DFT results

[r²SCAN] V3C (space group Cmcm, no. 63): index of refraction n for 193 nm light = 1.762
[DD-r2SCANH] ordered Ga0.8Al0.2P (space group I-4m2, no. 119), pressure: 1.5 GPa (remark: doubtful): index of refraction n for 193 nm light = 2.102